DFT results

Crystal, Symmetry, System, Theory, Remark, Transverse orbital magnetoresistance Δρ/ρ at Bλ = 100 T nm (averaged over three axes) [%], Transverse orbital magnetoresistance Δρ/ρ at Bλ = 1000 T nm (averaged over three axes) [%], "Longitudinal orbital magnetoresistance Δρ/ρ at Bℓ = 100 T nm, averaged over three axes [%]", "Longitudinal orbital magnetoresistance Δρ/ρ at Bℓ = 1000 T nm, averaged over three axes [%]"
rutile TaO2, P42/mnm, r2SCAN-relaxed structure, LAK + Boltzmann transport with a constant mean free path, not checked against measurements; the lattice has imaginary phonons at 295 K in one or more functionals, 0.20, 13, 0.15, 7.0
rock salt LuBi, Fm-3m, r2SCAN-relaxed structure, r²SCAN + Boltzmann transport with a constant mean free path, "not checked against measurements; without dispersion, so weakly bound layers or chains may lie too far apart", 1.6, 92, 0.096, 1.9
BaIrP, P213, r2SCAN structure, r²SCAN + Boltzmann transport with a constant mean free path, not checked against measurements, 0.83, 42, 0.37, 12
LaPd2Ge2, I4/mmm, r2SCAN-relaxed structure, LAK + Boltzmann transport with a constant mean free path, not checked against measurements, 0.69, 19, 0.21, 8.0
CuBe, Pm-3m, r2SCAN structure, HSE06 + Boltzmann transport with a constant mean free path, not checked against measurements, 0.26, 9.5, 0.089, 5.0
YCd3, Fm-3m, r2SCAN-relaxed structure, HSE06 + Boltzmann transport with a constant mean free path, not checked against measurements, 0.33, 12, 0.37, 12
ZrMoSi, Pnma, "after r2SCAN structural relaxation, unit cell with b < a < c", r²SCAN + Boltzmann transport with a constant mean free path, not checked against measurements, 3.2, 80, 1.3, 26
NbVP, Pnma, "after r2SCAN structural relaxation, unit cell with b < a < c", LAK + Boltzmann transport with a constant mean free path, not checked against measurements, 2.7, 59, 1.4, 27
B2 LuIr, Pm-3m, r2SCAN-relaxed structure, HSE06 + Boltzmann transport with a constant mean free path, not checked against measurements, 4.8, 93, 0.38, 2.3
LaAu, Pnma, "crystal structure from r²SCAN, cell edges b, c, a in order of increasing length", r²SCAN + Boltzmann transport with a constant mean free path, not checked against measurements, 4.6, 110, 2.0, 29
BaMg2Si2, I4/mmm, r2SCAN-relaxed structure, r²SCAN + Boltzmann transport with a constant mean free path, not checked against measurements, 3.3, 120, 1.2, 13
TaCoSi, Pnma, "r2SCAN structure, axes b < a < c", HSE06 + Boltzmann transport with a constant mean free path, not checked against measurements, 1.7, 57, 0.52, 14
La2Rh3Si5, Ibam, "after r2SCAN structural relaxation, unit cell with c < a < b", r²SCAN with spin–orbit coupling + Boltzmann transport with a constant mean free path, not checked against measurements, 5.7, 110, 2.7, 38
PdIn, Pm-3m, r2SCAN structure, r²SCAN + Boltzmann transport with a constant mean free path, not checked against measurements, 0.52, 15, 0.14, 6.1
ScPt2Sn, Fm-3m, r2SCAN-relaxed structure, r²SCAN with spin–orbit coupling + Boltzmann transport with a constant mean free path, not checked against measurements; the lattice has imaginary phonons at 295 K in one or more functionals, 1.3, 44, 0.61, 16
ZrRhGe, Pnma, "after r2SCAN structural relaxation, unit cell with b < a < c", r²SCAN + Boltzmann transport with a constant mean free path, not checked against measurements, 1.1, 29, 0.41, 13